Calculated properties

monoclinic ZrO2 in P21/c, Cl on O's site next to La on Zr's site, charge +1, spin 1/2, on the O site with 3 Zr at a mean 2.09 Å, about C1 symmetry, nucleus: Zr with 7 O at 2.06 to 2.26 Å, 2.26 Å from the atom with the most spin by DD-PBE0 on HSE06 geometries (remark: this charge is never the stable one; the isotropic part lacks core polarization) → ⁹¹Zr dipolar hyperfine term T (A∥ = a_iso + 2T) 0.33 MHz